Calculated properties

Calculations on a two-atom system of uncharged Rb and Lu in free space (lowest potential curve found, separated-atom asymptote set to zero) with scalar-relativistic PBE0 (remark: not checked against measurements) yield an interatomic potential energy U(r) at r = 0.8 Å of 545.2 eV, an interatomic potential energy U(r) at r = 0.9 Å of 340.6 eV, an interatomic potential energy U(r) at r = 1 Å of 218.4 eV, an interatomic potential energy U(r) at r = 1.1 Å of 144.1 eV, an interatomic potential energy U(r) at r = 1.2 Å of 96.26 eV and an interatomic potential energy U(r) at r = 1.3 Å of 65.47 eV. With harmonic transition-state theory on optB88-vdW//rev-vdW-DF2, we obtain for the reaction Ni(iPr-amd)2* → Ni(CH3CH(CH2)NC(CH3)NCH(CH3)CH3)(iPr-amd)* + H* on Al/Ni-terminated NiAl(110) precovered with 8.5 H per nm² (1.64 nm² cell, iPr-amd: N,N'-diisopropylacetamidinate) (remark: the same calculation in rev-vdW-DF2 missed its lab check on clean surfaces' barriers; may be too fast, as any rise to the separated fragments isn't counted) a decadic logarithm of the forward rate coefficient in s⁻¹ at 200 °C of 1.3, a decadic logarithm of the forward rate coefficient in s⁻¹ at 300 °C of 3.5 and a decadic logarithm of the forward rate coefficient in s⁻¹ at 400 °C of 5.0. Calculations on an ordered monolayer of the thiol C12H26S (R-SH → RS* + ½ H2, R = dodecyl) on bare (110)-oriented molybdenum surface (areal density 3.58 nm⁻², 1-molecule supercell) with optB88-vdW on rev-vdW-DF2 geometries (remark: not checked against measurements; noisy by about 0.05 eV) yield a substrate work function before coating of 4.85 eV. Calculations on the etch step (*N)2SiF2 + HF(g) + iPrOH(g) → (*N)SiF3 + *NH + CH3(CH(CH3)(OH))(g) (HF breaking the Si-N back bond, with iPrOH as the proton's relay; once the site has reacted with 1 HF; the site also has a dative bond to *NH2) on (0001) face of beta-Si3N4 carrying 6.0 NH2 and 6.0 NH groups per square nanometer (in-plane cell area of 1.50 nm²) with HSE06-D3(BJ)//r2SCAN+rVV10 (remark: not checked against measurements; other bonds change too) yield a reaction energy ΔE at the most favourable site found (isolated reactants to isolated products) of -1.24 eV. Calculations on the reaction in water of the HF2⁻ anion with the silicon nitride model compound Si(NH2)(OH)2-NHSiH3 to break the Si–N bond (3 additional explicit H₂O, etchant at 1 mol L⁻¹, associative reaction path) with PBE0-D3(BJ)/SMD//B3LYP-D4 (remark: this method missed its lab check; the change with temperature is unreliable; probably overstates the barrier, as another protonated group would leave first; ωB97M-V's Si-N barriers are far below those from measured etch rates) yield a log10 k (Eyring, per bond, k in s⁻¹, 80 °C, 1 M etchant) of 4.8. Calculations on an W(110) substrate with a pseudomorphic Ir coating with r2SCAN+rVV10 (remark: this method missed its lab check on wetting) yield a film growth energy per atom for ML 1 with unstrained bulk metal as the reference (negative sign = wetting) of -0.58 eV, an energy per atom to add ML 2, referenced to strain-free bulk metal of 0.60 eV, an energy per atom to add ML 3, referenced to strain-free bulk metal of 0.29 eV, a Δγ = (EML/sub − E_sub − N E_bulk)/A of -1.33 J m-2, an Eb per atom at 1 ML vs. free atoms (positive = bound) of 8.16 eV and an energy per film atom to move the first monolayer from on top of the substrate to just below its top layer of 0.71 eV. With r2SCAN, we obtain for an O atom (bonded to 3 Ga; 3.75 Å from the defect) at interstitial H (charge -1; as H on metal; nearest metals Zn at 1.7 Å, In at 1.9 Å, Ga at 3.1 Å, Ga at 3.4 Å and Zn at 3.4 Å) in low-density a-InGaZnO4 (ρ = 5.53 g/cm³) (remark: not checked against measurements; a learned potential made the glass; usually not the lowest form at this charge; without the cell's charged background, about 0.2 eV higher per unit of positive charge; with the core hole its sign may differ) an initial-state O 1s core-level binding energy shift relative to the O average in the defect-free film of 0.17 eV and an initial-state ΔBE(O 1s) vs. the same atom without the defect of -0.24 eV. Calculations on the P42/mnm phase of SnO2 containing 1.1×10²¹ zirconium atoms per cm³ in place of 4.17% of its tin atoms (periodic charge-neutral doping, pristine r2SCAN lattice constants, SOC not included) with HSE06 on r2SCAN geometries (remark: not checked against measurements) yield a doping-induced valence band edge shift (aligned at the host cores) of 0.003 eV, a spectral weight retained by the valence band edge of 100 %, a Zr character of the VBM of 0.0 %, a doping-induced conduction band edge shift (aligned at the host cores) of 0.187 eV, an unfolded weight at the conduction band edge Ec of 94 % and a projection of the CBM state onto Zr of 0.5 %. Calculations on the point defect Sn_Si in CaF2-type CoSi2 with PBEsol (remark: not checked against measurements) yield a defect relaxation volume of 9.9 Å^3, a strain derivative of the formation energy under tensile biaxial strain in the (001) plane of -94 meV/% and a formation energy change per unit tensile strain under [100] uniaxial stress of -29 meV/%. Calculations on HfCl4 adsorbed on a full inhibitor layer of 3-hexyne (bound by hexyne + H* → C6H11*; 2.5 per nm²), less one molecule per cell, on a-HfO2 with an OH site density of 6.7 sites/nm² (1.19 nm² supercell, gas pressure 10 Pa) with transition-state theory on rev-vdW-DF2//r2SCAN+rVV10 (remark: not checked against measurements; one patch of a glass that a learned potential made; with estimated vibrations) yield a log10 of the fractional coverage of physisorbed or chemisorbed intact molecules in equilibrium with the gas at 250 °C, not counting reactions of -0.2. Calculations on scission of surface-bound CHCHO into surface-bound HCO and CH on Ir(111) with r2SCAN+rVV10//rev-vdW-DF2 (remark: the same calculation in rev-vdW-DF2 missed its lab check) yield an Ea from the adsorbed reactant of 0.59 eV. With DD-PBE0, we obtain for O-site N in amorphous Ga-Zn mixed oxide ([Ga]:[Zn] = 1:5) (O site with original O–Zn bond lengths of 1.89, 1.94, 1.96 and 2.19 Å, EF at the CBM, referenced to ½N2 and ½O2) (remark: a learned potential made the glass; not checked against measurements, and a related check on crystals missed; one site in one model) a ΔEf (charge +1) of 5.81 eV and a ΔEf (charge -1) of 3.13 eV. Calculations on the point defect Pt_Zn in zinc oxide ZnO (charge +1, spin 1/2, about Cs symmetry, nucleus: Zn with 4 O at 1.95 to 2.03 Å, 3.07 Å from the atom with the most spin) with DD-PBE0 on HSE06 geometries (remark: rough, as it's sensitive to the k-mesh; the isotropic part lacks core polarization) yield an a_iso(⁶⁷Zn) of -5.09 MHz and an axial hyperfine parameter b(⁶⁷Zn) (where A∥ = a + 2b) of 0.17 MHz. With r2SCAN, we obtain for an O atom (neighbours Ga at 1.80 Å (which has 4 O), Ga at 2.08 Å (5 O), In at 2.14 Å (4 O); 3.62 Å from the defect) at an O vacancy holding one H (charge 0; as H on metal; the missing O was bonded to 2 In and 1 Ga; nearest metals Ga at 1.8 Å, In at 2.3 Å, In at 2.6 Å, In at 3.7 Å and In at 3.7 Å) in amorphous In-Ga oxide (In:Ga = 1:1) (remark: not checked against measurements; a learned potential made the glass; it may ionize in a larger cell; this form is never the stable one in HSE06) an A_iso(¹⁷O) of -94.0 MHz, a ¹⁷O hyperfine principal value (smallest in magnitude) of -80.0 MHz, a ¹⁷O hyperfine principal value (intermediate in magnitude) of -81.0 MHz and a principal ¹⁷O hyperfine coupling constant of largest magnitude of -121 MHz. Calculations on C_Si-P_Si in 4H-SiC (space group P6_3mc) (4H polytype, +1 charge state, C1 symmetry) with RPBE at r2SCAN's lattice yield an average distance between the defect C atom and 4 neighboring C atoms of 1.672 Å and a mean P–C distance (defect P to 4 C neighbours) of 1.840 Å. With ωB97X-D3(BJ), we obtain for gaseous GaCl3(CO)⁺ (doublet, cation of: carbonyltrichlorogallium) a zero-point energy correction of 0.309 eV, a lowest harmonic frequency of 61 cm^-1 and a largest harmonic wavenumber of 2377 cm^-1. Calculations on H interstitial in amorphous Ga-Zn-O (Ga:Zn = 1:1) (sample #2 (162 atoms), Fermi level at the CBM, relative to ½H2) with HSE06 (relaxed in HSE06) (remark: a learned potential made the glass; not checked against measurements; includes a lasting rearrangement of the glass) yield a minimum E_form over sites (q = -1, hydroxyl next to 2 trapped electrons) of -0.32 eV. Calculations on the reaction SiHSiH3(g) + H* → SiH2(SiH3)* (insertion in a surface bond) at a surface Si atom on hydrogen-covered silicon (110) surface (surface supercell of 1.25 nm²) with ωB97M-V//r2SCAN+rVV10 with a CCSD(T) cluster correction (remark: not checked against measurements; a structure isn't fully relaxed) yield a reaction energy with the separated reactants as the zero of energy, to the product of -2.77 eV. Calculations on the reaction tmeda* → CH3N(CH2)CH2CH2N(CH3)CH3* + H* on Co/Si-terminated CoSi(100) (tmeda: tetramethylethylenediamine) with harmonic transition-state theory on r2SCAN+rVV10//rev-vdW-DF2 (remark: the same calculation in rev-vdW-DF2 missed its lab check on barriers; the slab's lower magnetic state isn't used) yield a decadic logarithm of the forward rate coefficient in s⁻¹ at 200 °C of 6.0, a decadic logarithm of the forward rate coefficient in s⁻¹ at 300 °C of 7.2, a decadic logarithm of the forward rate coefficient in s⁻¹ at 400 °C of 8.0, a log₁₀(k_−1/s⁻¹), reverse step, per site with θ = 1 for each reacting adsorbate, T = 300 °C of 8.6 and a log10 of the reaction probability per gas-surface collision at 300 °C of 0.0. With DD-PBE0 on HSE06 geometries, we obtain for the point defect Cu_Al in alpha-Al2O3 (charge +1, spin 1/2, about C1 symmetry, nucleus: O with 3 Al at 1.87 to 1.99 Å and 1 Cu at 1.92 Å, 1.92 Å from the atom with the most spin) an isotropic hyperfine parameter a for ¹⁷O of -36.6 MHz, an anisotropic ¹⁷O hyperfine coupling constant b (A∥ = a + 2b) of -18.2 MHz, a ¹⁷O quadrupole coupling constant of -6.54 MHz and a local spin population from Voronoi analysis of 0.100 electrons. Calculations on CH3C(CH)OH* dissociation to CH3C(C)OH* + H* at the (111) surface of copper with rev-vdW-DF2 (remark: not checked against measurements) yield a ΔEr (each adsorbed species calculated separately) of 0.24 eV. With r2SCAN + T-matrix and Boltzmann transport, we obtain for the point defect N_P in gallium phosphide GaP (1e20 neutral defects per cm³ at 300 K, in the relaxation time approximation) (remark: this method missed its lab check) a frequency below which phonons carry 50% of the heat of 1.9 THz and a MFP below which phonons contribute 50% of the lattice thermal conductivity of 770 nm. Calculations on Al3V intermetallic (space group I4/mmm) (TiAl3 prototype, Pearson symbol tI8) with PBEsol + defect scattering theory (remark: not checked against measurements; only the initial slope, as a whole at.% may add far less; it's magnetic in only some functionals) yield a dilute-limit defect resistivity per at.% of excess V, compensated by V antisites on the Al 2b sublattice of 113 μΩ-cm. With r2SCAN+rVV10, we obtain for TiO2 (anatase) ((001)-oriented film strained by 50% of its lattice mismatch with SrVO3, I41/amd phase) (remark: not checked against measurements) an average Ti bond length of 1.949 Å, a shortest Ti bond length of 1.937 Å, an effective coordination number (ECoN) of Ti of 6, a maximum atomic displacement of Ti relative to its ideal position of 0.00 Å and a maximum atomic displacement of O relative to its ideal position of 0.01 Å. Calculations on a Cl atom (in ClMoO2; bonded to Mo) of reacted MoO2Cl2 (split into ClMoO2 (on In and O) and Cl (on In)) on clean In2O3(111) (bixbyite, space group Ia-3) (adsorption density 0.56 nm⁻²) with HSE06 ΔSCF on r2SCAN+rVV10 geometries (remark: not checked against measurements; other products may be lower) yield a ΔEB(Cl 2p3/2) relative to Mo-bonded Cl in MoO2Cl2 gas of -1.28 eV. With DD-RSH-CAM, we obtain for the point defect Ta_i in quartz-type GeO2 (remark: a lower state may be missing; spin-orbit coupling matters here, and is left out; less sure for a partly filled d or f shell; the host's gap may be too wide; this method missed its lab check) a (3+/+) thermodynamic transition level above the valence band edge of 5.05 eV and a (3+/+) thermodynamic transition level below the conduction band edge of 3.62 eV. With B2GP-PLYP-D3(BJ)//ωB97X-D3(BJ), we obtain for gaseous RuF2 (name: ruthenium difluoride) (remark: not checked against measurements) a first vertical ionization energy of 10.59 eV, an adiabatic ionization energy (AIE) of 10.40 eV, a vertical electron affinity EA_v of 1.92 eV, an adiabatic electron affinity (AEA) of 2.00 eV and a first VDE of the corresponding monoanion of 2.10 eV. With ωB97M-V//ωB97X-D3(BJ), we obtain for gaseous WHF (name: fluorohydridotungsten) (remark: a ground state's spin is unsure) a W(6s) character of the attached electron's orbital at the anion's equilibrium geometry of 58 %, a W(5d) character of the attached electron's orbital at the anion's equilibrium geometry of 30 %, a residual weight of the relaxed anion's extra-electron orbital after projecting out the occupied free-atom shells of 9 % and a √⟨r²⟩ of the excess-electron orbital at the anion's equilibrium structure of 2.1 Å. Calculations on CH3I on Si-terminated tetragonal MoSi2(112) with detailed balance with unit sticking on r2SCAN+rVV10//rev-vdW-DF2 (remark: the same calculation in rev-vdW-DF2 missed its lab check on binding energies) yield a log10(k_des/s⁻¹) at 200 °C of 9.2, a log10(k_des/s⁻¹) at 300 °C of 10.1 and a log10(k_des/s⁻¹) at 400 °C of 10.7. With B3LYP-D4/C-PCM, we obtain for the intermediate in the aqueous oxidation of the Si-H bond of SiH2F-H by HO2⁻ (3 further explicit waters, etchant at 1 mol/L, multistep oxidation; at this point: adduct) a Si–H distance to the leaving group of 1.491 Å, a new-bond length d(Si–O) of 1.850 Å and a bond angle between the newly attached and departing groups of 92 °. With PBE0-D3(BJ)//ωB97X-D3(BJ), we obtain for the gas-phase dissociation GaF3(NCMe) → GaF3 + MeCN (NCMe: acetonitrile) (remark: not checked against measurements) a bond cleavage energy at 0 K of 1.17 eV. Calculations on Mn impurity at the Σ7 (321)[-111] symmetric tilt grain boundary of face-centered cubic Rh (Rh-site substitution at the loosest site, GB area per solute 0.81 nm²) with r2SCAN (remark: this method missed its lab check) yield an energy change on moving the solute from a substitutional site in bulk Rh to the segregation site of -0.04 eV.